First-principles data

With RPBE on r²SCAN geometries, we obtain for a Pd atom occupying an Al lattice site in purple gold (AuAl₂) [Fm3̄m, No. 225] (chemical potentials bounded by the elemental phases or spontaneous vacancy formation, competing compounds not considered) (remark: not checked against measurements) a solution energy (Au-rich, Pd from bulk Pd) of -0.34 eV and a solution energy (Al-rich, Pd from bulk Pd) of 0.29 eV.
Calculations on a Mn atom occupying a C lattice site in molybdenum monocarbide (MoC) [P6̄m2, No. 187] with RPBE on r²SCAN geometries (remark: not checked against measurements) yield a solution energy (against bulk Mn and diamond) of 4.33 eV.
With r²SCAN+rVV10, we obtain for one triplet O2 molecule in GeO₂ in the amorphous state (deepest energy well in a single cell, centered 2.96 Å from the closest atom of the undisturbed matrix, with a closest O–O contact of 2.95 Å) (remark: not checked against measurements; a learned potential made the glass; the search can miss sites where the gas takes an electron or reacts) a solution energy (from the free gas, negative if bound) of -0.30 eV and a zero-point correction to the solution energy of 0.02 eV.
Calculations on F at a vacancy trap on the N sublattice of niobium nitride Nb₄N₃ [I4/mmm, No. 139] (ground-state N site, CN of F = 6 Nb, including the cost of creating the vacancy, F delivered from HF with H₂ evolved, N to its elemental state) with RPBE on rescaled r²SCAN geometries (remark: not checked against measurements) yield a solution energy (without zero-point energy) of 2.95 eV and a solution energy (with zero-point energy from r2SCAN) of 2.89 eV.